{"formula": "InBF4", "sg": "F-43m", "xc": "GLLB-SC", "calculated offset of the lowest direct bandgap above the fundamental bandgap with the GLLB-SC functional [eV]": 0.15}
{"formula": "cubic TlI", "xc": "GLLB-SC", "calculated offset of the lowest direct bandgap above the fundamental bandgap with the GLLB-SC functional [eV]": 0.41}
{"formula": "orthorhombic PdSe2", "sg": "#61", "xc": "GLLB-SC", "calculated offset of the lowest direct bandgap above the fundamental bandgap with the GLLB-SC functional [eV]": 0.66}
{"formula": "cesium platinum sulfide (CsPt2S3)", "sg": "#166", "xc": "GLLB-SC", "calculated offset of the lowest direct bandgap above the fundamental bandgap with the GLLB-SC functional [eV]": 0.03}
{"formula": "TaNS", "sg": "#59", "xc": "GLLB-SC", "calculated offset of the lowest direct bandgap above the fundamental bandgap with the GLLB-SC functional [eV]": 0.11}
{"formula": "strontium iridium hydride (SrIrH7)", "sg": "#19", "xc": "GLLB-SC", "calculated offset of the lowest direct bandgap above the fundamental bandgap with the GLLB-SC functional [eV]": 0.00}